DFT results

When MgCuAs [P3m1] is calculated with r2SCAN meta-GGA, the unit cell dimension a is 4.142 angstrom and the cell length c is 7.446 angstrom.
We ran HSE06 hybrid DFT on monoclinic SrHOBr(010) surface [C2/m] (d_slab = 6.4 Å) and found that its EA is 1.45 eV.